Crystal & Symmetry & System & Theory & Surface energy γ [J m-2] \\
\hline
CsCuS (100) & Cmcm & 7.9 Å slab & PBEsol & 0.32 \\
BaCa$_8$Sr$_4$ (110) & C2/m & 10.3 Å slab & PBEsol & 0.53 \\